First-principles data

gaseous OsS⁺, sextet, cation of: osmium monosulfide / r²SCAN-D4//ωB97X-D3(BJ) (remark: a ground state's spin is unsure) / ΔEel(sextet → quartet): 0.23 eV
gaseous FeCl2(CO)2⁺, sextet, cation of: dicarbonyldichloroiron / B2GP-PLYP-D3(BJ)//ωB97X-D3(BJ) (remark: a ground state's spin is unsure) / ΔEel(sextet → quartet): 0.30 eV